Within PET-MAD-S 1.6 (machine-learned potential), TiCu3LiTe4 (space group P-43m) (+4.5% biaxial strain parallel to (111)) is found to have an average volume per atom of 26.3 Å³ per atom.

Within SevenNet-0 (machine-learned potential), CoRhBaP2 (space group I-4m2) is found to have a K_0 of 70 GPa.